An O atom (bonded to 1 In, 1 Ga and 1 Zn at 1.91 to 2.04 Å) in low-density a-InGaZnO4 model with ρ = 5.53 g·cm⁻³ (defect-free, quenched sample 6) was studied in HSE06 on r²SCAN geometries (remark: such values missed their lab check; a learned potential made the glass; the sign means little, as η is near 1), where its electric quadrupole coupling constant C_Q of the O-17 nucleus equals 4.60 MHz.